Calculated properties

RPBE//rev-vdW-DF2 gives CH₃CH₂CH₂* → CH₃CH₂CH* + H* on η2-CuAl(001) (Al/Cu-terminated, axis convention b < c < a) (remark: not checked against measurements) a ΔE_rxn (species adsorbed separately) of 0.65 eV.
LAK on r²SCAN geometries predicts that an O atom (bonded to 4 In; 2.78 Å from the defect) at an O vacancy (charge +2; the missing O was bonded to 4 In; nearest metals In at 2.1 Å, In at 2.4 Å, In at 2.6 Å, In at 3.1 Å and In at 3.1 Å) in a-InZnO (In:Zn = 5:1) (remark: such values missed their lab check; a learned potential made the glass) has a ¹⁷O C_Q of 2.99 MHz.
PW6B95-D3(BJ)//ωB97X-D3(BJ) gives the gas-phase ligand-exchange reaction MoH(O)₂Br + AlH₃ → MoH₂(O)₂ + AlH₂Br (remark: not checked against measurements) an enthalpy of the singlet transition state for step 1 of 2 relative to the separated reactants at 298 K of -99.0 kJ/mol.
rev-vdW-DF2 predicts that an ordered monolayer of the phosphonic acid C12H27O3P (R-PO(OH)2 → RPO3H* + ½ H2, R = dodecyl) on clean palladium (111) surface (remark: not checked against measurements; r2SCAN+rVV10's magnetism here may be an artefact; a small difference, which magnifies errors; at one density or more, without spin, though the layer may be magnetic) has a grafting energy per additional molecule between grafting densities of 3.81 and 4.36 nm⁻² (negative = favourable) of -1.1 eV and a grafting energy per additional molecule between grafting densities of 4.36 and 5.09 nm⁻² (negative = favourable) of -1.0 eV.
r2SCAN predicts that Cu diffusing interstitially in orthorhombic titanium monosilicide (TiSi) (Pnma, No. 62) (axes b < c < a) (remark: not checked against measurements) has a diffusion barrier along [010] of 2.16 eV, an activation energy for migration in three dimensions of 2.53 eV and a solution energy at the highest saddle point, relative to bulk Cu of 4.77 eV.
transition-state theory on RPBE with rev-vdW-DF2's prefactor predicts that a single Rh adatom on bare β-Mo2N(001) (remark: the same calculation in r2SCAN+rVV10 missed its lab check on barriers) has a jump rate per path in the next-easiest direction after the easiest at 25 °C of 1.4e-07 s⁻¹, a jump rate per path in the next-easiest direction after the easiest at 100 °C of 0.00088 s⁻¹, a jump rate per path in the next-easiest direction after the easiest at 250 °C of 19 s⁻¹ and a jump rate per path in the next-easiest direction after the easiest at 400 °C of 4700 s⁻¹.
HSE06 on r²SCAN geometries gives Sn-doped GaN (P63mc, 6.25% of N sites substituted, 2.7×10²¹ cm⁻³) (periodic array of neutral dopants, at the undoped r2SCAN lattice, no spin-orbit coupling) (remark: not checked against measurements) a projection of the CBM state onto Sn of 0.8 % and a CBM spin splitting (minority − majority) of 0.026 eV.
r²SCAN+rVV10 gives the band of the torsion of CH3 bonded to C (2 modes per cell) at the reacting site before the step O-SiH2(NHtBu)* + H2O → O-SiH2(OH)* + tBuNH2 (earlier: SiH2(NHtBu)2 binds at O-H and loses NHtBu as tBuNH2) on OH-terminated amorphous InGaZnO₄ (6.9 OH nm⁻²) (1.2 nm² cell) (remark: such values missed their lab check in r2SCAN+rVV10; one small patch, and a learned potential made the glass) a min. harmonic freq. in the band of 304 cm-1 and a harmonic wavenumber of the highest mode in the band of 314 cm-1.
r²SCAN on HSE06 geometries gives the complex formed by Ti replacing Al and Sc replacing Al (Ti(Al)–Sc(Al)) in wurtzite aluminium nitride (charge -1, spin 1, about Cs symmetry, nucleus: Al with 4 N at 1.84 to 1.90 Å, 3.18 Å from the atom with the most spin, mean of 2 alike) a quadrupole coupling constant CQ(²⁷Al) of -3.49 MHz and a net spin within the atom's Voronoi cell of 0.008 electrons.
r²SCAN+rVV10 predicts that the reaction N-H* + N-Ta(NMe2)4* → (N)2Ta(NMe2)3* + HNMe2 (later ligand exchange; following N-H* + Ta(NMe2)5 → N-Ta(NMe2)4* + HNMe2; the grafted Ta is bonded to one NH of the surface) on β-Si₃N₄(0001) slab with 6.0 NH₂ and 6.0 NH surface sites per nm² (1.50 nm² cell) has a TS bond length of the new H-N bond of 1.33 Å, a TS bond length of the new Ta-N bond of 2.53 Å, a TS bond length of the scissile N-H bond of 1.27 Å, a TS bond length of the scissile Ta-N bond of 2.36 Å and a lower limit on νi of the TS imaginary mode of 1034 cm-1.
r2SCAN gives the complex formed by Cl replacing O and C replacing O (Cl(O)–C(O)) in monoclinic zirconium(IV) oxide (P2₁/c, No. 14) (charge +3, on the O site with 3 Zr at 2.05 to 2.16 Å, atom: Cl with 6 Zr at 2.45 to 3.30 Å and 8 O at 2.74 to 3.09 Å, part of the defect) a ground-state partial charge on chlorine from Bader analysis of -0.72 e.
r²SCAN+rVV10 gives the reaction Ga(CH3)3(g) + H* → Ga(CH3)2* + CH4(g) (exchange with a surface group; the two bonds swap partners) at a surface Ge atom next to Ge on H-covered Si(001)-2×1 (2.36 nm² cell) an out-of-plane dipole moment change per cell from the starting surface to the transition state (outward positive) of 0.28 e Å, a q_Hirshfeld(reacting Ge) at the TS of 0.00 e, a q_Hirshfeld(reacting H) at the TS of 0.00 e, a q_Hirshfeld(reacting Ga) at the TS of 0.37 e, a q_Hirshfeld(reacting C) at the TS of -0.18 e and a net change over the step in the simulation cell's out-of-plane dipole (positive outwards, initial surface to final surface, any gas-phase product removed) of 0.23 e Å.
harmonic transition-state theory on RPBE//rev-vdW-DF2 predicts that SiCl₄* → SiCl₃* + Cl* on TaSi₂(10-12), Si-terminated, 6.5 CH₃O nm⁻² precoverage (1.53 nm² cell) (remark: the barrier may be too high, as the path starts above the reactants' lowest state; the surface itself rearranges; the layer rearranges into a higher form than its reference, and a lower one may exist; the barrier may be too low, as DFT didn't follow the whole path; may be too fast, as any rise to the separated fragments isn't counted; the reactant is unbound in this method, so this means little) has a log10 of the rate constant of the forward reaction in s⁻¹ at 200 °C of -8.2, a log10 of the rate constant of the forward reaction in s⁻¹ at 300 °C of -4.4 and a log10 of the rate constant of the forward reaction in s⁻¹ at 400 °C of -1.8.
transition-state theory with Eckart tunneling on ωB97M-V//ωB97X-D3(BJ) gives the gas-phase ligand exchange B(CH3)3 + Si(CH3)3(N(CH3)2) → B(CH3)2(N(CH3)2) + Si(CH3)4 (remark: not checked against measurements) a log10 of the bimolecular rate constant in cm³/(molecule·s) at 100 °C (high-pressure limit) of -37.1, a log10 of the bimolecular rate constant in cm³/(molecule·s) at 200 °C (high-pressure limit) of -32.9, a log10 of the bimolecular rate constant in cm³/(molecule·s) at 300 °C (high-pressure limit) of -30.0 and a log10 of the bimolecular rate constant in cm³/(molecule·s) at 400 °C (high-pressure limit) of -28.0.
r2SCAN gives an added nitrogen atom in amorphous W₂C (mean over cells) (remark: not checked against measurements; a most stable site has a host atom moved to another place, and a lower one may have been missed; a learned potential made the glass) a zero-point vibrational correction to the heat of solution at the most favorable site, from N₂ gas of 0.03 eV.
optB86b-vdW on r²SCAN geometries gives Ga diffusion by exchange with a vacancy in tetragonal tungsten silicide (WSi₂) (I4/mmm, No. 139) (on Si's site, paired with a vacancy of Si, rich limits set by the pure elements or spontaneous vacancies, ignoring other compounds) (remark: the same calculation in r2SCAN missed its lab check; may not be converged with the cell's size; diffusion in real samples may be far faster) a W-rich activation energy for diffusion via equilibrium vacancies of 2.24 eV and a Si-rich activation energy for diffusion via equilibrium vacancies of 2.71 eV.
rev-vdW-DF2 predicts that an ordered monolayer of the carboxylic acid C7H6O2 (R-COOH → RCOO* + ½ H2, R = phenyl) on bare RuAl(110) (3.99 molecules per nm², 2 per cell) (remark: this kind of calculation missed its lab check; r2SCAN+rVV10's magnetism here may be an artefact) has a SAM thickness (uncoated surface's top atom to molecules' top atom, H atoms excluded) of 6.9 Å.
rev-vdW-DF2 predicts that the reaction Al(CH3CH(CH2)CH3)2(CH2CHCH2)* → Al(CH3CH(CH2)CH3)2* + CH2CHCH2* on Al-terminated NiAl(100) (remark: this method puts whole depositions too far uphill) has a ΔE_rxn (species adsorbed separately) of -0.55 eV.
r2SCAN predicts that polar orthorhombic (Pca21) HfO2 with Y on 6.25% of the cation sites and V on 6.25% of the cation sites (stress-free, one quasi-random Hf28Y2V2O64 cell, uniform polarization reversal through the tetragonal structure) (remark: the same calculation in r2SCAN+rVV10 missed its lab check; the tetragonal structure is distorted; real films switch at far lower fields) has an ideal coercive field from the steepest point of the switching energy profile, forward of 9.9 MV/cm and an Ec,int from the path's maximum slope, backward direction of 13.4 MV/cm.
rev-vdW-DF2 predicts that the band of the Mo-O stretch of O bonded to Mo (mixed with the Si-O stretch of O bonded to Mo and Si; the higher in wavenumber of 2 such; one mode per cell) at the reacting site after the step O-MoOCl3* + H → O-MoOCl2* + HCl (earlier: MoOCl4 binds at O-H and loses Cl as HCl) on (101)-oriented alpha-cristobalite SiO₂ with 4.9 Q3 Si-OH surface sites per nm² (1.6 nm² cell) (remark: such values missed their lab check in r2SCAN+rVV10; the product may have lower forms) has a harmonic vibrational frequency of 1019 cm-1.
PBEsol on HSE06 geometries gives Al on Hf's site next to interstitial H in HfZrO4 (Pc) (polar orthorhombic phase, Hf and Zr in alternate (001) planes, charge -1, spin 1/2, about C1 symmetry, nucleus: Zr with 7 O at 2.07 to 2.25 Å, 3.54 Å from the atom with the most spin) (remark: not checked against measurements; this charge is never the stable one) a CQ(⁹¹Zr) of -26.0 MHz.
G0W0@ωB97X-D3(BJ)//ωB97X-D3(BJ) gives gaseous TiCl3(NH3) (name: amminetrichlorotitanium) (remark: not checked against measurements) an EB of occupied level 7 (numbered from the HOMO, degenerate levels grouped) of 12.0 eV, an EB of occupied level 8 (numbered from the HOMO, degenerate levels grouped) of 12.3 eV, an EB of occupied level 9 (numbered from the HOMO, degenerate levels grouped) of 13.0 eV, an EB of occupied level 10 (numbered from the HOMO, degenerate levels grouped) of 14.6 eV, an EB of occupied level 11 (numbered from the HOMO, degenerate levels grouped) of 19.1 eV and an EB of occupied level 12 (numbered from the HOMO, degenerate levels grouped) of 23.8 eV.
r²SCAN+rVV10 predicts that one Ca atom on free-standing monolayer 1H-MoTe2 with O in place of one Te of the upper face (where it lands from above, in a periodic sheet of 63 atoms) has a highest occupied level relative to vacuum on the atom side of -3.84 eV and an E_LUMO − E_vac (atom side) of -3.41 eV.
PBEsol predicts that wurtzite Al₀.₆₇Sc₀.₃₃N in which Zn replaces 2.08% of the cations and O replaces 2.08% of the anions (stress-free, one quasi-random Al31Sc16ZnN47O cell, uniform polarization reversal through the layered hexagonal structure) (remark: not checked against measurements) has a polarization reversal barrier of 53.2 meV per formula unit and an end-point energy difference of the switching path (final minus initial) at fixed dopant arrangement of 6.2 meV per formula unit.